DFT results

We ran PET-OMAD-S (machine-learned potential) on Sr2MgCu in P4mm and found that its elastic constant C44 is 10.17 GPa, its Poisson's ratio (Hill average) is 0.263, its longitudinal speed of sound in a polycrystal is 3.334 km/s, its transverse speed of sound in a polycrystal is 1.891 km/s and its elastic Debye temperature is 200.7 K.